First-principles data

Task: estimate the rev-vdW-DF2 result for a stack of α-In2Se3-type In2S3 (fourfold side up), α-In2Se3-type In2S3 (fourfold side up) and α-In2Se3-type In2S3 (fourfold side down) (bottom to top) in AcBbA BaCcB CaAbC stacking (atomic planes listed from the bottom, A/B/C for anions and a/b/c for cations) (remark: not checked against measurements; rough, as the gap is nearly or fully closed; a negative gap means that bands overlap).
Answer: computed band gap -0.05 eV